Calculated properties

With r²SCAN, we obtain for Sr at the Hf position paired with a Li interstitial in monoclinic HfO2 (net spin 1 μB at charge 0 and 0 μB at charge -1, in a metastable form at charge -1) (remark: one charge is never the lowest (negative U); such barriers missed their lab check, and real ones can be far lower) a classical capture barrier from the configuration-coordinate curves (electron capture at charge 0) of 1.24 eV.